DFT results

At the GGA-PBEsol level, ZrSi2 (Cmcm) (C49 structure, axes c < a < b, in tension along [100], other stresses relaxed) (remark: not checked against measurements; in r2SCAN an instability sets in before the peak) shows an engineering tensile strain at peak stress of 20 %.

At the r²SCAN level, the complex formed by a scandium-on-hafnium substitution and a nitrogen-on-oxygen substitution in ordered Hf$_{0.5}$Zr$_{0.5}$O$_{2}$ (Pc) (polar orthorhombic phase, Hf and Zr in alternate (001) planes, charge 0, at a 3-fold site of O, C1 symmetry, local vibrational mode: the only one, mainly a stretch of O-N) (remark: its lab check passed, but had no case like this; may lie within the host's longitudinal optical band) shows a harmonic vibrational wavenumber of 800 cm^-1.

According to r²SCAN, an In atom (bonded to 6 O; 2.66 Å from the defect) at interstitial H (charge +1; as a hydroxyl; nearest metals In at 2.6 Å, Zn at 2.6 Å, In at 2.6 Å, In at 2.7 Å and In at 3.2 Å) in amorphous ternary oxide containing indium and zinc in a mole ratio of 1 to 1 (remark: such values missed their lab check, which had only other elements; a learned potential made the glass) has a ¹¹⁵In quadrupolar coupling constant C_Q of -157 MHz and an asymmetry η$_{Q}$ of the quadrupole coupling tensor of 0.40.

At the transition-state theory on RPBE//r²SCAN+rVV10 level, the reaction O-Co(iPr-amd)* + N2H4 → O-Co(NHNH2)* + HiPr-amd (co-reactant's ligand exchange; following O-H* + Co(iPr-amd)2 → O-Co(iPr-amd)* + HiPr-amd; the grafted Co is bonded to one O and one OH of the surface; iPr-amd = N,N'-diisopropylacetamidinato) on α-cristobalite SiO2(101) with 4.9 single silanols per nm² (1.63 nm² cell) (remark: r2SCAN+rVV10 missed its lab check on barriers; the products lie above the transition state; the reference surface isn't in its lowest form; the reference surface relaxed to a lower form) shows a log10 k (s⁻¹) for barrier crossing from the adsorbed state, 100 °C of 11.0, a log10 k (s⁻¹) for barrier crossing from the adsorbed state, 200 °C of 11.4, a log10 k (s⁻¹) for barrier crossing from the adsorbed state, 300 °C of 11.6 and a log10 k (s⁻¹) for barrier crossing from the adsorbed state, 400 °C of 11.8.

According to optB88-vdW//rev-vdW-DF2, TaF5 adsorbed on Al-terminated Al3Ta(110) precovered with 2.9 C2H5 per nm² (1.4 nm² cell) (remark: the same calculation in rev-vdW-DF2 missed its lab check on clean surfaces) has an adsorption energy ΔE$_{ads}$ (exothermic negative) of -2.27 eV and a change in adsorbate binding energy from the clean surface (positive = weakened, negative = strengthened) of 0.08 eV.

At the r²SCAN on r²SCAN+rVV10 geometries level, a Cl atom (in BCl2; bonded to B, and to Cu of the surface) of the adsorbed product of the step BCl3 → BCl2* + Cl* on clean Cu(111) (1.14 nm⁻² coverage) (remark: the product may have lower forms) shows a ground-state Bader charge of Cl of -0.69 e, a Bader charge of Cl with the core hole (hole charge included) of -0.07 e and a ΔN$_{Bader}$ of the adsorbate (core-hole state minus ground state, overestimates charge transfer) of 0.71.

According to RPBE + transition-state theory with a kT/h prefactor, a regular Si–Si bond near the relaxed Si$_{0.5}$Ge$_{0.5}$(001)/SiO$_{2}$ interface (0.7 Å into the Si0.5Ge0.5 from interface 2, total charge 0, reaction: Si-Si + H2O → Si-OH + H-Si) (remark: one path at one site in one model; not checked against measurements) has a log₁₀ of the forward reaction rate (s⁻¹) including zero-point energy at 125 °C of -5.1, a log₁₀ of the forward reaction rate (s⁻¹) including zero-point energy at 400 °C of 2.5, a log10 k_−1 (k_−1 in s⁻¹, reverse step, ZPE-corrected) at 125 °C of -2.9 and a log10 k_−1 (k_−1 in s⁻¹, reverse step, ZPE-corrected) at 400 °C of 3.8.

At the PBEsol on rescaled r²SCAN geometries level, cubic OsAl (Pm$\bar{3}$m) (remark: not checked against measurements) shows a ballistic conductance per cross-sectional area of the bulk crystal for [111] transport at 300 K of 1.39 ×10¹⁵ S/m².